Simulation summary

r2SCAN meta-GGA gives CuNi4Eu (Cmmm, orthorhombic) a cell volume per atom of 13.9 Å^3/atom.
r2SCAN meta-GGA predicts that NiCo4Sc (F-43m, cubic) has a cell volume per atom of 12.5 Å^3/atom.
r2SCAN+rVV10 predicts that Pt2NiCo (P4/mmm, tetragonal) has a D_calc of 16.03 g/cm³, an E_compound − E_competing phases of -3 meV atom⁻¹, an E_coh of 5.67 eV atom⁻¹ and a density of states at the Fermi level of 0.73 per eV per atom.
r2SCAN+rVV10 predicts that BiYTeS2 (R3m, rhombohedral) has a D_calc of 5.80 g/cm³, an E_compound − E_competing phases of 60 meV atom⁻¹ and an E_coh of 4.43 eV atom⁻¹.